Calculated properties

PBE0 predicts that monoclinic As₂BiCa₄Mg₂Sb [Cm] (+1% uniaxial strain along [001]) has a calculated E_g (direct) of 2.242 eV.

B3LYP predicts that tetragonal O₃SZn₄ [I4̄2m] (-1.6% uniaxial strain along [110]) has a calculated E_g (direct) of 2.614 eV.

HSE06 predicts that monoclinic O₆Ta₂Ti [Cm] has a calculated E_g (direct) of 1.030 eV.

LDA predicts that tetragonal AlGaIn₂O₄ [I4̄] has a calculated E_g (direct) of 1.820 eV.

HSE06+D3 predicts that LaH2Br [R-3m] (+1.5% shear strain between [11-20] and [0001]) has a calculated E_g (direct) of 3.546 eV, a strain energy per atom of 0.060 meV per atom and a σ_shear of 0.076 GPa.

HSE06 gives tetragonal AuLiO₄Sr₂ [P4/mmm] a calculated E_g (direct) of 3.042 eV.

CAM-B3LYP gives monoclinic Bi₄LiO₁₄Sb₃ [C2/c] a calculated E_g (direct) of 6.697 eV.

WC predicts that PNO [Cc] has a calculated E_g (direct) of 5.538 eV.

GW (G₀W₀@r2SCAN) gives monoclinic gold(III) chloride [P2₁/c] a calculated E_g (direct) of 3.710 eV.

PBEsol predicts that CuGaSiTe4 [I-4] (on the lattice of CuInSiTe4) has a calculated E_g (direct) of 1.049 eV.

HSE06 predicts that triclinic Al₂Bi₂Li₄S₅Se₃ [P1] (on the lattice of Li4Tl2Al2Se3S5) has a calculated E_g (direct) of 2.413 eV.

HSE06+D3(BJ) predicts that C8H14O4 [P1] has a calculated E_g (direct) of 6.902 eV and a hole effective mass (harmonic mean over directions) of 3.062 m₀.